[DFT (r2SCAN)] low-density a-InGaZnO4 model with ρ = 5.53 g·cm⁻³, O atom (bonded to 2 In and 2 Zn; 2.51 Å from the defect) at interstitial H (charge -1; as H on metal; nearest metals Zn at 1.7 Å, In at 1.9 Å, Zn at 3.0 Å, Ga at 3.3 Å and Ga at 3.5 Å) (remark: such values missed their lab check; a learned potential made the glass; usually not the lowest form at this charge): nuclear quadrupole coupling constant C_Q of ¹⁷O = -2.36 MHz, quadrupole asymmetry parameter η = 0.59
[DFT (r2SCAN)] amorphous 1:3:6 indium-gallium-zinc oxide, O atom (bonded to 2 In and 2 Zn; 2.89 Å from the defect) at an O vacancy (charge 0; the missing O was bonded to 1 In and 2 Zn; nearest metals Zn at 1.6 Å, Zn at 1.7 Å, In at 1.9 Å, Zn at 3.0 Å and Zn at 3.0 Å) (remark: such values missed their lab check; a learned potential made the glass): nuclear quadrupole coupling constant C_Q of ¹⁷O = -3.04 MHz, quadrupole asymmetry parameter η = 0.68
[HSE06 on r2SCAN geometries] amorphous 2:1:1 indium-gallium-zinc oxide, O atom (bonded to 2 Ga and 2 Zn; 3.52 Å from the defect) at interstitial H (charge +1; as a hydroxyl; nearest metals Ga at 2.3 Å, In at 2.4 Å, Ga at 2.5 Å, Ga at 2.8 Å and In at 3.0 Å) (remark: such values missed their lab check; a learned potential made the glass; the sign means little, as η is near 1): nuclear quadrupole coupling constant C_Q of ¹⁷O = -2.98 MHz
[HSE06 on r2SCAN geometries] amorphous 2:3:1 indium-gallium-zinc oxide, O atom (neighbours Ga at 1.86 Å (which has 3 O), Zn at 1.89 Å (3 O), In at 2.11 Å (5 O); 2.09 Å from the defect) at an O vacancy holding one H (charge +1; as H on metal; the missing O was bonded to 2 In, 1 Ga and 1 Zn; nearest metals Ga at 1.8 Å, In at 2.1 Å, Zn at 2.5 Å, In at 2.5 Å and In at 3.6 Å) (remark: such values missed their lab check; a learned potential made the glass): nuclear quadrupole coupling constant C_Q of ¹⁷O = 5.33 MHz, quadrupole asymmetry parameter η = 0.24
[HSE06 on r2SCAN geometries] amorphous 3:1:2 indium-gallium-zinc oxide, O atom (bonded to 2 In, 1 Ga and 1 Zn at 1.97 to 2.25 Å), pristine, quenched model 5 (remark: such values missed their lab check; a learned potential made the glass): nuclear quadrupole coupling constant C_Q of ¹⁷O = 2.22 MHz
[DFT (r2SCAN)] In-Ga-O in the amorphous phase (In:Ga at. ratio 3:1), O atom (bonded to 3 In; to 4 In without the defect; 1.84 Å from the defect) at interstitial H (charge +1; as a hydroxyl; nearest metals In at 2.6 Å, In at 2.7 Å, In at 2.8 Å, In at 2.9 Å and In at 3.0 Å) (remark: such values missed their lab check; a learned potential made the glass; includes a lasting rearrangement of the glass): nuclear quadrupole coupling constant C_Q of ¹⁷O = 4.33 MHz, quadrupole asymmetry parameter η = 0.37
[HSE06 on r2SCAN geometries] amorphous In-Ga-Zn oxide (In:Ga:Zn = 2:1:2), O atom (bonded to 3 Zn; 2.51 Å from the defect) at interstitial H (charge -1; as H on metal; nearest metals Zn at 1.5 Å, Zn at 1.9 Å, Zn at 2.3 Å, In at 2.7 Å and Zn at 3.3 Å) (remark: such values missed their lab check; a learned potential made the glass; usually not the lowest form at this charge; includes a lasting rearrangement of the glass): nuclear quadrupole coupling constant C_Q of ¹⁷O = 3.73 MHz
[HSE06 on r2SCAN geometries] amorphous 1:1:2 indium-gallium-zinc oxide, O atom (bonded to 2 In and 2 Zn at 1.91 to 2.28 Å), pristine, quenched model 3 (remark: such values missed their lab check; a learned potential made the glass): nuclear quadrupole coupling constant C_Q of ¹⁷O = -2.85 MHz